Simulation summary

amorphous SiO2 surface with 4.1 OH groups per nm², band of the Si-O stretch of OH bonded to Si (mixed with the bend of OH bonded to Si; motion of the slab's own bonds; the lower in wavenumber of 2 such; one mode per cell) at the reacting site after the step O-H* + O-Ru(EtCp)* → (O)2Ru* + EtCpH (earlier: Ru(EtCp)(dmpd) binds at O-H and loses dmpd as Hdmpd; dmpd = 2,4-dimethylpentadienyl), A_cell = 1.5 nm²
functional: DFT (PBEsol)
remark: such values missed their lab check in r2SCAN+rVV10; one small patch, and a learned potential made the glass; the product may have lower forms
vibrational frequency in the harmonic approximation: 833 cm⁻¹

β-Si3N4(0001) with 6.0 NH2/nm² and 6.0 NH/nm², loss peak (mostly the N-H stretch of weakly hydrogen-bonded NH bonded to two Si) in the infrared difference spectrum (after less before, reacting groups only, field normal to the surface, 20 cm-1 line width) of the step N-H* + HfBr4 → N-HfBr3* + HBr, A_cell = 1.5 nm²
functional: r²SCAN+rVV10
remark: such values missed their lab check in r2SCAN+rVV10; the product may have lower forms
vibrational frequency in the harmonic approximation: 3395 cm⁻¹